Simulation summary

compound & system & theory & remark & result \\
\hline
amorphous oxide with a metal composition of In:Ga:Zn = 1:3:2 & O atom (neighbours Ga at 1.88 Å (which has 4 O), Ga at 1.91 Å (4 O), Ga at 2.10 Å (5 O), Zn at 2.13 Å (5 O)), defect-free, quenched sample 4, 1 eV broadening, energy scale calibrated to ZnO's measured peak & r2SCAN with a full core hole & such values missed their lab check; a learned potential made the glass & onset energy of the oxygen K-edge NEXAFS spectrum at the 0.25 Mb level 532.98 eV; center of gravity of the O K-edge absorption from 528 to 548 eV 538.73 eV; E_peak (O K-edge XAS, peak 1 of 2) 535.1 eV; energy position of oxygen K-edge XANES peak 2 of 2 538.7 eV \\
amorphous oxide with a metal composition of In:Ga:Zn = 1:2:1 & O atom (neighbours Ga at 1.81 Å (which has 4 O), In at 2.10 Å (5 O), In at 2.19 Å (6 O); 2.87 Å from the defect) at an O vacancy (charge +2; the missing O was bonded to 1 In, 1 Ga and 1 Zn; nearest metals Zn at 2.1 Å, Ga at 2.7 Å, In at 2.9 Å, Zn at 3.4 Å and Ga at 3.5 Å), 1 eV broadening, energy scale calibrated to ZnO's measured peak & r2SCAN with half a core hole & such values missed their lab check; a learned potential made the glass; includes a lasting rearrangement of the glass & onset energy of the oxygen K-edge NEXAFS spectrum at the 0.25 Mb level 531.77 eV; center of gravity of the O K-edge absorption from 528 to 548 eV 538.70 eV; E_peak (O K-edge XAS, peak 1 of 3) 534.9 eV; energy position of oxygen K-edge XANES peak 2 of 3 539.2 eV; position of the 3rd of 3 oxygen K-edge X-ray absorption peaks 545.1 eV \\
amorphous InGaZnO4 (cooled at 270 K/ps) & O atom (neighbours Ga at 1.95 Å (which has 5 O), Zn at 1.98 Å (4 O), Zn at 2.10 Å (5 O), In at 2.37 Å (6 O)), defect-free, quenched sample 4, 1 eV broadening, energy scale calibrated to ZnO's measured peak & r2SCAN with a full core hole & such values missed their lab check; a learned potential made the glass & onset energy of the oxygen K-edge NEXAFS spectrum at the 0.25 Mb level 532.12 eV; center of gravity of the O K-edge absorption from 528 to 548 eV 538.15 eV; E_peak (O K-edge XAS, peak 1 of 3) 533.6 eV; energy position of oxygen K-edge XANES peak 2 of 3 536.7 eV; position of the 3rd of 3 oxygen K-edge X-ray absorption peaks 540.5 eV \\
amorphous oxide with a metal composition of In:Ga:Zn = 3:1:2 & O atom (neighbours Ga at 1.83 Å (which has 5 O), In at 2.08 Å (5 O), In at 2.11 Å (6 O)), defect-free, quenched sample 2, 1 eV broadening, energy scale calibrated to ZnO's measured peak & r2SCAN with half a core hole & such values missed their lab check; a learned potential made the glass & onset energy of the oxygen K-edge NEXAFS spectrum at the 0.25 Mb level 532.14 eV; center of gravity of the O K-edge absorption from 528 to 548 eV 539.21 eV; E_peak (O K-edge XAS, peak 1 of 4) 534.1 eV; energy position of oxygen K-edge XANES peak 2 of 4 536.2 eV; position of the 3rd of 4 oxygen K-edge X-ray absorption peaks 540.7 eV; E_peak (O K-edge XAS, peak 4 of 4) 545.8 eV \\
indium zinc oxide (amorphous, 1 In per 1 Zn) & O atom (neighbours Zn at 1.92 Å (which has 4 O), In at 2.15 Å (5 O), In at 2.39 Å (6 O), In at 2.41 Å (6 O)), defect-free, quenched sample 4, 1 eV broadening, energy scale calibrated to ZnO's measured peak & LAK with a full core hole on r2SCAN geometries & such values missed their lab check; a learned potential made the glass & onset energy of the oxygen K-edge NEXAFS spectrum at the 0.25 Mb level 531.12 eV; center of gravity of the O K-edge absorption from 528 to 548 eV 538.02 eV; E_peak (O K-edge XAS, peak 1 of 3) 533.3 eV; energy position of oxygen K-edge XANES peak 2 of 3 537.0 eV; position of the 3rd of 3 oxygen K-edge X-ray absorption peaks 539.1 eV \\
amorphous In-Ga-Zn oxide (In:Ga:Zn = 5:1:3) & O atom (neighbours Zn at 2.01 Å (which has 4 O), In at 2.13 Å (5 O), In at 2.15 Å (5 O), Zn at 2.16 Å (4 O); 2.31 Å from the defect) at an O vacancy (charge +2; the missing O was bonded to 2 In, 1 Ga and 1 Zn; nearest metals In at 2.3 Å, In at 2.3 Å, Zn at 2.5 Å, Ga at 2.9 Å and In at 3.3 Å), 1 eV broadening, energy scale calibrated to ZnO's measured peak & r2SCAN with half a core hole & such values missed their lab check; a learned potential made the glass; the structure isn't a minimum in HSE06; includes a lasting rearrangement of the glass & onset energy of the oxygen K-edge NEXAFS spectrum at the 0.25 Mb level 530.64 eV; center of gravity of the O K-edge absorption from 528 to 548 eV 538.82 eV; E_peak (O K-edge XAS, peak 1 of 3) 533.7 eV; energy position of oxygen K-edge XANES peak 2 of 3 538.8 eV; position of the 3rd of 3 oxygen K-edge X-ray absorption peaks 542.0 eV \\
amorphous In-Ga-Zn oxide (In:Ga:Zn = 1:3:6) & O atom (neighbours Ga at 1.86 Å (which has 4 O), Zn at 1.96 Å (4 O), In at 2.15 Å (6 O); 2.49 Å from the defect) at an O vacancy (charge +2; the missing O was bonded to 1 Ga and 3 Zn; nearest metals Zn at 2.1 Å, Ga at 2.3 Å, Zn at 2.5 Å, Zn at 2.6 Å and Zn at 3.1 Å), 1 eV broadening, energy scale calibrated to ZnO's measured peak & LAK with a full core hole on r2SCAN geometries & such values missed their lab check; a learned potential made the glass; includes a lasting rearrangement of the glass & onset energy of the oxygen K-edge NEXAFS spectrum at the 0.25 Mb level 531.67 eV; center of gravity of the O K-edge absorption from 528 to 548 eV 538.51 eV; E_peak (O K-edge XAS, peak 1 of 2) 535.8 eV; energy position of oxygen K-edge XANES peak 2 of 2 545.7 eV \\
amorphous In-Ga-Zn oxide (In:Ga:Zn = 2:1:1) & O atom (of a hydroxyl; neighbours Zn at 1.97 Å (which has 4 O), Zn at 2.02 Å (4 O), In at 2.24 Å (6 O); H at 1.006 Å; 1.01 Å from the defect) at interstitial H (charge +1; as a hydroxyl; nearest metals Zn at 2.2 Å, Ga at 2.4 Å, Zn at 2.4 Å, In at 2.6 Å and In at 2.8 Å), 1 eV broadening, energy scale calibrated to ZnO's measured peak & r2SCAN with a full core hole & such values missed their lab check; a learned potential made the glass & onset energy of the oxygen K-edge NEXAFS spectrum at the 0.25 Mb level 533.98 eV; center of gravity of the O K-edge absorption from 528 to 548 eV 539.40 eV; energy position E_max of the only O K-edge XAS maximum 539.3 eV \\
amorphous oxide with a metal composition of In:Ga:Zn = 4:2:3 & O atom (neighbours Ga at 2.03 Å (which has 5 O), In at 2.07 Å (5 O), In at 2.16 Å (5 O)), defect-free, quenched sample 2, 1 eV broadening, energy scale calibrated to ZnO's measured peak & LAK with a full core hole on r2SCAN geometries & such values missed their lab check; a learned potential made the glass & onset energy of the oxygen K-edge NEXAFS spectrum at the 0.25 Mb level 531.06 eV; center of gravity of the O K-edge absorption from 528 to 548 eV 538.39 eV; E_peak (O K-edge XAS, peak 1 of 4) 534.7 eV; energy position of oxygen K-edge XANES peak 2 of 4 537.4 eV; position of the 3rd of 4 oxygen K-edge X-ray absorption peaks 538.9 eV; E_peak (O K-edge XAS, peak 4 of 4) 540.2 eV \\
amorphous oxide with a metal composition of In:Ga:Zn = 4:1:1 & O atom (neighbours Zn at 2.02 Å (which has 5 O), In at 2.15 Å (6 O), In at 2.17 Å (6 O), In at 2.20 Å (5 O)), defect-free, quenched sample 4, rearranged to a lower form, 1 eV broadening, energy scale calibrated to ZnO's measured peak & r2SCAN with half a core hole & such values missed their lab check; a learned potential made the glass & onset energy of the oxygen K-edge NEXAFS spectrum at the 0.25 Mb level 531.83 eV; center of gravity of the O K-edge absorption from 528 to 548 eV 538.66 eV; E_peak (O K-edge XAS, peak 1 of 2) 534.9 eV; energy position of oxygen K-edge XANES peak 2 of 2 536.8 eV \\
amorphous In-Ga-Zn oxide (In:Ga:Zn = 2:2:1) & O atom (neighbours Ga at 1.88 Å (which has 4 O), In at 2.08 Å (4 O), In at 2.15 Å (6 O), In at 2.40 Å (6 O)), defect-free, quenched sample 3, 1 eV broadening, energy scale calibrated to ZnO's measured peak & LAK with a full core hole on r2SCAN geometries & such values missed their lab check; a learned potential made the glass & onset energy of the oxygen K-edge NEXAFS spectrum at the 0.25 Mb level 531.98 eV; center of gravity of the O K-edge absorption from 528 to 548 eV 538.62 eV; E_peak (O K-edge XAS, peak 1 of 3) 533.2 eV; energy position of oxygen K-edge XANES peak 2 of 3 538.4 eV; position of the 3rd of 3 oxygen K-edge X-ray absorption peaks 541.0 eV \\
indium gallium oxide (amorphous, 3 In per 1 Ga) & O atom (neighbours In at 2.12 Å (which has 6 O), In at 2.17 Å (5 O), In at 2.26 Å (6 O), In at 2.27 Å (5 O); 2.76 Å from the defect) at an O vacancy (charge +2; the missing O was bonded to 2 In and 1 Ga; nearest metals In at 2.4 Å, In at 2.5 Å, Ga at 3.0 Å, In at 3.2 Å and Ga at 3.4 Å), 1 eV broadening, energy scale calibrated to ZnO's measured peak & LAK with a full core hole on r2SCAN geometries & such values missed their lab check; a learned potential made the glass & onset energy of the oxygen K-edge NEXAFS spectrum at the 0.25 Mb level 531.32 eV; center of gravity of the O K-edge absorption from 528 to 548 eV 538.22 eV; E_peak (O K-edge XAS, peak 1 of 2) 533.0 eV; energy position of oxygen K-edge XANES peak 2 of 2 539.4 eV \\